DFT results

DFT (r2SCAN) predicts that a (100)-oriented Fe4B surface in P-421c has a work function φ of 4.43 eV. DFT (r2SCAN) predicts that a (211)-oriented Pd8Zn3Al4Ge surface in Pm-3m has a work function φ of 4.53 eV. DFT (r2SCAN) predicts that the (10-12) surface of InZr4N3 in P63/mmc has a work function φ of 3.06 eV. DFT (r2SCAN) predicts that a (11-22)-oriented surface of xifengite (Fe5Si3) has a work function φ of 4.61 eV. DFT (r2SCAN) gives the (20-21) surface of Ni6Ge2Si in P-62m (no spin) a work function φ of 4.79 eV. DFT (r2SCAN) gives a (112)-oriented Sr5Ge3 surface in I4/mcm a work function φ of 2.14 eV. DFT (r2SCAN) predicts that a (110)-oriented ScCo2Al surface in Fm-3m has a work function φ of 4.29 eV. DFT (r2SCAN) predicts that a (210)-oriented inverse perovskite Sc3InN surface has a work function φ of 3.33 eV.